{"formula": "F⁻-induced Si–Ge bond scission in the SiGe model cluster SiH2(GeH3)-GeH3 in water", "case": "2 extra explicit H2O, [etchant] = 1 M, associative pathway", "xc": "ωB97M-V/SMD//B3LYP-D4", "remark": "this method missed its lab check; no saddle was found, so a constrained structure stands in for it", "ΔE(TS2, Si–Ge cleavage) relative to separated reactants [kJ mol⁻¹]": 5.7}
{"formula": "aqueous cleavage of the Ti-N bond of Ti(OOH)(OH)2-NHTi(OH)3 (a cluster model of titanium nitride in peroxide) by HF2⁻", "case": "with 3 extra explicit water molecules and 1 M etchant, route where the new group first attaches to the metal", "xc": "ωB97M-V/SMD//B3LYP-D4", "remark": "this method missed its lab check; no saddle was found, so a constrained structure stands in for it; a structure keeps a stray imaginary mode; includes the metal's uptake of water; the metal may hold too few waters; forms with a further bridge, which can be much lower, were left out", "ΔE(TS2, Ti–N cleavage) relative to separated reactants [kJ mol⁻¹]": -101.3}